Computed values

According to DFT (r2SCAN), substitutional Pd on the Ag site (Pd_{Ag}) in Ti2AgCu3 (No. 156) (1-in-9 replacement) has a substitution energy of -0.9 eV.
At the HSE06+D3(BJ) level, substitutional As on the Se site (As_{Se}) in Hf2TiS4Se2 (No. 164) (1-in-8 replacement) (remark: doubtful: it includes the strain energy of another functional's geometry) shows a substitution energy of 2.5 eV.
According to DFT (r2SCAN), substitutional Si on the Ge site (Si_{Ge}) in hexagonal MnCoGe (No. 194) (1-in-12 replacement) has a substitution energy of -0.5 eV.
At the DFT (r2SCAN) level, substitutional Al on the Si site (Al_{Si}) (next to 5 Ni and 4 Pt) in PtNi3Si2 (No. 99) (1-in-8 replacement) shows a substitution energy of -0.1 eV.
At the DFT (r2SCAN) level, substitutional Na (Na_{Si}) in Si-III (1-in-64 replacement) (remark: doubtful) shows a substitution energy of 2.3 eV.
At the rVV10 level, substitutional Sn on the Hf site (Sn_{Hf}) in HfTe5 (No. 63) (1-in-6 replacement) (remark: doubtful) shows a substitution energy of 3.0 eV.
At the DFT (PBEsol) level, Na substituting for Zn in Cu2ZnSnS4 (I-42m) (1 in 4) shows a substitution energy of 0.2 eV.
According to SCAN+rVV10, S substituting for O in H4CrO2Cl2 (C2/m) (1 in 6) (remark: not the ground state; doubtful: it includes the strain energy of another functional's geometry) has a substitution energy of 3.4 eV.
At the DFT (r2SCAN) level, substitutional Y on the Ti site (Y_{Ti}) in TiO2-II (No. 60) (1-in-8 replacement) shows a substitution energy of 1.9 eV.
At the hybrid DFT (HSE06) level, substitutional Nb on the Cu site (Nb_{Cu}) in CuAlTe2 (No. 122) (1-in-8 replacement) (remark: doubtful: it includes the strain energy of another functional's geometry) shows a substitution energy of 3.0 eV.
At the DFT (r2SCAN) level, substitutional Hf on the Zr site (Hf_{Zr}) in Zr2FeAl3 (No. 166) (1-in-8 replacement) shows a substitution energy of 0.2 eV.
At the DFT (PBEsol) level, substitutional Au on the Cu site (Au_{Cu}) in Ag3Cu2 (No. 139) (1-in-10 replacement) shows a substitution energy of -0.3 eV.
At the DFT (PBEsol) level, substitutional Co on the Be site (Co_{Be}) in BeTe (No. 216) (1-in-16 replacement) shows a substitution energy of 1.7 eV.
At the hybrid DFT (HSE06) level, substitutional Al on the Mg site (Al_{Mg}) in Mg2Pt (No. 140) (1-in-16 replacement) shows a substitution energy of -0.1 eV.
At the r²SCAN+D3(BJ)-ATM level, substitutional Zr on the Ti site (Zr_{Ti}) in cubic TiAl3 (1-in-8 replacement) shows a substitution energy of -0.3 eV.
At the DFT (PBEsol) level, substitutional Ga on the Fe site (Ga_{Fe}) in a sheet of Fe2NiTe2 (1-in-8 replacement) shows a substitution energy of 0.3 eV.